Computed values

| compound | case | theory | remark | reaction energy without zero-point or thermal corrections [eV] | ΔG_rxn (200 °C, each gas at 1 bar) [eV] | ΔG_rxn (300 °C, each gas at 1 bar) [eV] | ΔG_rxn (400 °C, each gas at 1 bar) [eV] |
|---|---|---|---|---|---|---|---|
| reaction WH2Cp2(g) + 2 NH3(g) → W(s) + 4 C2H4(g) + 2 HCN(g) | - | r2SCAN+rVV10//rev-vdW-DF2 | this method missed its lab check, putting depositions too far uphill | 4.03 | 1.21 | 0.66 | 0.12 |
| reaction 1/2 [Cu(Me-amd)]2(g) + HCOOH(g) → Cu(s) + HMe-amd(g) + CO2(g) + 1/2 H2(g) | HMe-amd: N,N'-dimethylacetamidine, Me-amd: N,N'-dimethylacetamidinate | r2SCAN+rVV10//rev-vdW-DF2 | this method missed its lab check, putting depositions too far uphill | -0.81 | -1.58 | -1.73 | -1.87 |
| Pt(CH2CHCH2)2(gas) + H2O2(gas) → Pt(solid) + 2 CH2CCH2(gas) + 2 H2O(gas) | - | r2SCAN+rVV10//rev-vdW-DF2 | this method missed its lab check, putting depositions too far uphill | -1.60 | -3.34 | -3.67 | -3.99 |
| reaction Co(tmeda)Cl2(g) + 2 HCOOH(g) → Co(s) + CH3N(CH3)CHCHN(CH3)CH3(g) + 2 CO2(g) + 2 H2(g) + 2 HCl(g) | tmeda: tetramethylethylenediamine | r2SCAN+rVV10//rev-vdW-DF2 | this method missed its lab check, putting depositions too far uphill | 2.83 | -0.27 | -0.78 | -1.29 |
| reaction NiCp(NO)(g) + 5 NH3(g) → Ni(s) + 5 HCN(g) + 15/2 H2(g) + NO(g) | - | rev-vdW-DF2 | this method missed its lab check, putting depositions too far uphill | 11.08 | 4.43 | 3.41 | 2.37 |
| reaction Rh(C2H4)2Cp(g) + 5 HCOOH(g) → Rh(s) + 2 C2H4(g) + 10 CO(g) + 15/2 H2(g) | - | optB88-vdW//rev-vdW-DF2 | this method missed its lab check, putting depositions too far uphill | 11.06 | -0.10 | -1.99 | -3.89 |
| the reaction Co(EtCp)2(g) + 2 SiH3CH3(g) → CoSi2(s) + 2 cyclo[C(CHCH3)CHCHCHCH](g) + 2/7 cyclo[C(CCH2)CHCHCHCH](g) + 43/7 H2(g) | - | r2SCAN+rVV10//rev-vdW-DF2 | this method missed its lab check, putting depositions too far uphill | 3.50 | -0.37 | -1.02 | -1.68 |